{"formula": "amorphous SiO2 with 4.1 OH per nm²", "case": "C atom (in C6H14NSi; bonded to 2 H and 2 C; one of 2 alike) of the adsorbed product of the step O-H* + SiMe3(NC4H8) → O-SiMe2(NC4H8)* + CH4, coverage 0.69 per nm²", "xc": "HSE06 ΔSCF on r2SCAN+rVV10 geometries", "remark": "not checked against measurements; one small patch, and a learned potential made the glass; the surface is metastable, as it has a lower form; the product may have lower forms", "core-level C 1s binding-energy shift (relative to C bonded to 2 H and 2 C in gaseous SiMe3(NC4H8)) [eV]": -0.10}
{"formula": "gas-phase reaction Se(tBu)Cl → SeCl + tBu", "xc": "ωB97M-V//PBE0-D3(BJ)", "bond dissociation energy at 298 K (as an enthalpy) [kJ/mol]": 246.0, "ΔG (298 K, 1 bar) [kJ/mol]": 193, "ΔG (500 K, 1 bar) [kJ/mol]": 156, "ΔG (700 K, 1 bar) [kJ/mol]": 120}
{"formula": "O vacancy near the o-Hf0.5Zr0.5O2(100)/a-SiO2 interface", "case": "within a-SiO2, 3.3 Å beyond interface 2, first shell of 2 Si", "xc": "HSE06", "remark": "one site in one model; a metastable level; this method missed its lab check", "Fermi energy, from the orthorhombic Hf0.5Zr0.5O2 VBM, at which charge states +2 and +1 are equally stable [eV]": 2.19, "transition level below conduction band of orthorhombic Hf0.5Zr0.5O2 (+2/+1) [eV]": 3.38, "(+2/+1) charge transition level above the VBM of amorphous SiO2 [eV]": 2.72, "(+2/+1) charge transition level below the CBM of amorphous SiO2 [eV]": 4.75, "Fermi energy, from the orthorhombic Hf0.5Zr0.5O2 VBM, at which charge states +1 and 0 are equally stable [eV]": 0.80, "transition level below conduction band of orthorhombic Hf0.5Zr0.5O2 (+1/0) [eV]": 4.77}
{"formula": "alpha-Al2O3", "sg": "R-3c", "case": "interstitial Mn", "xc": "HSE06", "remark": "a lower state may be missing; this method missed its lab check on levels", "zero-phonon line energy E_ZPL for capture of an electron by the defect with charge +4 [eV]": 7.23, "structural relaxation energy after a defect of charge +4 captures an electron [eV]": 1.10, "average phonon energy ⟨ħω⟩ for electron trapping at a defect of charge +4 [meV]": 93, "lower limit of the Huang-Rhys parameter for electron capture at q = +4": 11.9, "classical NMP barrier (e⁻ capture, initial charge state +4) [eV]": 8.54, "vertical emission energy for radiative electron capture by the +4 state [eV]": 6.13}
{"formula": "clean (111) surface of copper", "case": "reaction Ru(EtCp)2 → C14H17Ru* + H* (by C-H scission; Ru(EtCp)2 = bis(ethylcyclopentadienyl)ruthenium) at a full inhibitor layer of acetic acid (bound by AcOH → C2H3O2* + ½ H2; 6.7 per nm²), less one molecule per cell,, supercell area 1.48 nm², p_gas = 10 Pa", "xc": "transition-state theory on r2SCAN+rVV10", "remark": "not checked against measurements; an unconfirmed saddle; assumes that the H is carried off; the inhibitors move aside, over an unknown barrier; with estimated vibrations", "log₁₀ of the net reaction rate per surface site (s⁻¹) at 150 °C, side reactions ignored": -10.9, "log₁₀ of the net reaction rate per surface site (s⁻¹) at 250 °C, side reactions ignored": -8.9, "log₁₀ of the net reaction rate per surface site (s⁻¹) at 350 °C, side reactions ignored": -7.6}
{"formula": "bixbyite In2O3", "sg": "Ia-3", "case": "Mg on In's site, charge 0, spin 1/2, on the In site with 6 O at a mean 2.19 Å, about C2 symmetry, nucleus: In with 6 O at 2.12 to 2.24 Å, 4.99 Å from the atom with the most spin, mean of 2 alike", "xc": "HSE06", "remark": "a lower, rearranged state exists; the isotropic part lacks core polarization", "smallest-magnitude principal value of the ¹¹⁵In hyperfine tensor [MHz]": -11.9, "intermediate-magnitude principal value of the ¹¹⁵In hyperfine tensor [MHz]": -13.2, "¹¹⁵In HFC tensor principal value of greatest magnitude [MHz]": -13.4}
{"formula": "*CHCHCCH2O → *CHCHCCHO + *H over Ru(10-15)", "xc": "rev-vdW-DF2", "remark": "this method missed its lab check", "activation energy from the adsorbed reactant [eV]": 0.60}
{"formula": "C_O point defect in suspended monolayer BiOCl", "xc": "HSE06", "remark": "such sites, shapes and spins missed their lab check", "total spin magnetization for charge state +2 [Bohr magnetons]": 0.0, "shortest C–O bond length, charge state +2 [Å]": 1.26, "Bader charge on C (q = +2) [e]": 0.36, "total spin magnetization for charge state +1 [Bohr magnetons]": 1, "shortest C–O bond length, charge state +1 [Å]": 1.30, "Bader charge on C (q = +1) [e]": -0.02}
{"formula": "low-density amorphous InGaZnO4 (4.75 g/cm³)", "case": "O atom (bonded to 1 In and 2 Ga; 2.84 Å from the defect) at interstitial H (charge -1; as H on metal; nearest metals Zn at 1.7 Å, In at 1.8 Å, Zn at 2.9 Å, In at 3.2 Å and Ga at 3.3 Å)", "xc": "r2SCAN", "remark": "not checked against measurements; a learned potential made the glass; usually not the lowest form at this charge; without the cell's charged background, about 0.2 eV higher per unit of positive charge; with the core hole its sign may differ", "initial-state oxygen 1s core-electron binding energy minus its mean value in the film without defects [eV]": 0.29, "O 1s binding energy shift in the initial-state approximation, relative to the same atom without the defect [eV]": 0.12}
{"formula": "wurtzite AlN doped with 16.7% In on the cation sites", "case": "film orientation (0001), -2% biaxial strain, single quasi-random Al40In8N48 supercell, mono-domain", "xc": "r2SCAN", "remark": "not checked against measurements", "33 component of the piezoelectric stress tensor e [C m⁻²]": 1.01, "31 component of the piezoelectric stress tensor e [C m⁻²]": -0.70, "15 component of the piezoelectric stress tensor e [C m⁻²]": -0.47, "effective piezoelectric stress coefficient e31,f of a clamped film [C m⁻²]": -0.96}
{"formula": "MoO(OH)Cl2 adsorbed on the Mo (321) facet", "xc": "r2SCAN+rVV10//rev-vdW-DF2", "remark": "the same calculation in rev-vdW-DF2 missed its lab check", "E_f (vs. Mo(s), HCl(g), H2O(g), H2(g)) [eV]": -7.15}
{"formula": "clean (110) surface of tungsten", "case": "reaction [C2H3O2]* + Mo(CO)6 → [C2H3O2]Mo(CO)5* + CO at a full inhibitor layer of acetic acid (bound by AcOH → C2H3O2* + ½ H2; 7.4 per nm²), lateral cell area: 1.48 nm²", "xc": "r2SCAN+rVV10", "Bader atomic charge of the O atom taking part in the reaction, at the transition state [e]": -1.26, "Bader atomic charge of the Mo atom taking part in the reaction, at the transition state [e]": 1.43, "Bader atomic charge of the C atom taking part in the reaction, at the transition state [e]": 1.14}